{"compound": "ordered Sn₀.₅Ge₀.₅N", "space_group": "R3m, rhombohedral", "method": "LDA", "remark": "doubtful: it relaxed to a cell whose proportions differ from the given one's by over 8%", "orientationally averaged effective hole mass (harmonic average) [m_e]": 0.907}
{"compound": "RuCo2Ni", "space_group": "P3m1", "method": "PBE", "remark": "doubtful: it includes the strain energy of another functional's geometry", "formation energy from the elements [eV/atom]": 0.13}
{"compound": "Cd₅ZnSSe₅", "space_group": "Cm, monoclinic", "system": "+2.4% [010] uniaxial strain, lateral dimensions fixed", "method": "r2SCAN", "calculated band gap [eV]": 1.08}
{"compound": "LaScGe", "space_group": "I4/mmm, tetragonal", "method": "PET-OMAD-S (machine-learned potential)", "lowest zone-centre optic mode frequency (negative when imaginary) [1/cm]": 75.13}